A Mg_Al center (next to 4 As) in AlGa2NAs2 (Pm) (1 in 4) was studied in DFT-PBE, where its a-axis length equals 6.554 Å, its cell parameter along the b axis equals 3.719 Å, its c lattice constant equals 9.310 Å, its average of the 4 shortest interatomic distances from the doping site equals 2.479 Å and its ΔV/V (per-atom volumes) equals 0.584 %.
Within DFT-PBE, AlScLa2O6 (R-3) (remark: doubtful: the cell is unstable against strain in DFT) is found to have a C11 of 265.2 GPa, a C12 of 151.0 GPa, a C13 of 92.94 GPa, a C33 of 281.4 GPa and a C44 of 17.38 GPa.
An isolated sheet of BiSbI6 (R3) (1 layer) was studied in PBE+D3(BJ), where its mean distance to the closest neighbouring atom equals 3.046 Å, its thickness t measured between outermost atomic centres equals 3.612 Å and its a-axis length equals 7.474 Å.
Within DFT (LDA), Bi substituting for Zr in ZrO2 (Ccce) (under +2% of biaxial strain in the (110) plane, 1 in 8) (remark: doubtful: it includes the strain energy of another functional's geometry) is found to have a substitution energy of 8.42 eV.